DFT results

We ran M08-HX on monoclinic Sr₂NbN₃ (C2/c) (+2% (001) biaxial strain, out-of-plane dimension fixed) (remark: doubtful: the step to a band edge, which was taken from another method's bands, may not hold here) and found that its calculated electronic band gap is 5.73 eV.